First-principles data

## Pt2Mo-type VNi2 (Immm), -1.6% biaxial strain in the (001) plane
DFT-PBEsol results
wavenumber of the lowest-lying optical phonon at the Brillouin zone centre (negative if imaginary): 202.1 1/cm

## Ga₆NP₄As (R3)
LC-ωPBE results
average volume per atom: 18.1 Å3/atom

## Ag₂CdZrS₄ (I4̄2m), -0.5% biaxial strain in the (100) plane
hybrid DFT (HSE06) results
computed band gap: 2.30 eV

## MoIn₄ (Im3̄m)
DFT-PBEsol results
bulk modulus B: 79 GPa

## Y₄BNS₂ (P2/m)
PET-OMat-S (machine-learned potential) results
wavenumber of the lowest-lying optical phonon at the Brillouin zone centre (negative if imaginary): 102.0 1/cm

## La₃O₂S (P3̄m1)
HSE12s results
mean density of states in a window of roughly ±0.2 eV centred on EF: 0.325 states/eV per atom

## BaLaNi2P2 (P-3m1), on the lattice of BaLaNi2As2
hybrid DFT (HSE06) results
remark: without LO-TO splitting
ω_max(Γ): 228 1/cm

## Be₂ZnCdS₄ (Pc)
DFT (r2SCAN) results
average volume per atom: 17.9 Å3/atom

## V2SnPtS8 (P3m1)
rVV10 results
remark: without LO-TO splitting
ω_max(Γ): 362 1/cm

## Ni₃In₂Sn (R32)
SevenNet-l3i5 (machine-learned potential) results
transverse acoustic velocity vT in polycrystalline form: 1.673 km s⁻¹
Debye temperature from elastic constants: 216.4 K

## Sr₂Cu₂MgO₂Se₂ (I4/mmm)
DFT (r2SCAN) results
ΔEf: -1.87 eV atom⁻¹

## Fr₂MoCuI₆ (Fm3̄m), at 1 GPa
DFT (r2SCAN) results
remark: not the ground state
maximum local spin moment: 2.571 μB